We ran PET-OMat-S (machine-learned potential) on Heusler TiPd2In and found that its B_0 is 138 GPa. When tetragonal ordered AgAl0.5Ga0.5S2 (I-4) is calculated with DFT-LDA, the B_0 is 80 GPa.